Simulation summary

According to optB88-vdW//r²SCAN+rVV10, the reaction RuO4 → RuO3* + O* at a full inhibitor layer of isopropanol (bound by iPrOH → C3H7O* + ½ H2; 3.8 per nm²) on bare Ru(0001) (1.57 nm² cell) (remark: not checked against measurements; the inhibitors move aside, over an unknown barrier) has a reaction energy (from the separated reactants to the adsorbed products) of -4.99 eV.
According to HSE06-D3(BJ)//r²SCAN+rVV10, the reaction RuCpEt(CO)2 → Ru(C5H5)Et(CO)* + CO (RuCpEt(CO)2 = dicarbonyl(cyclopentadienyl)(ethyl)ruthenium) on SiOCH model surface of methylated a-SiO2 (2.8 Si-CH3/nm², 1.4 OH/nm²) (1.45 nm² cell) (remark: not checked against measurements; one patch of a glass that a learned potential made; the slab may have a lower form) has a reaction energy (from the separated reactants to the adsorbed products) of 1.17 eV, a reaction energy (from the separated reactants to the separated products) of 1.38 eV and a desorption energy of the gaseous product of 0.21 eV.
According to optB88-vdW//rev-vdW-DF2, the surface step SiH4* + F* → SiH3* + HF* on the (111) face of molybdenum (remark: not checked against measurements) has a reaction energy (each species adsorbed separately) of -0.02 eV.
At the RPBE//rev-vdW-DF2 level, the reaction CNH* → NH* + C* on Rh(111) (remark: not checked against measurements) shows a reaction energy (each species adsorbed separately) of -0.06 eV.